First-principles data

Cu1 Ge2 Hf1 (space group P4/nmm), (100) surface plane, slab thickness = 3.8 Å by r2SCAN meta-GGA -> mean distance to the nearest neighbour 2.490 Å, distance between the film's outermost nuclei 2.807 Å, shortest distance between two atoms 2.334 Å
Mo1 Ta9 (space group C2/m) by HSE06 hybrid DFT -> energy of formation 0.0 eV per atom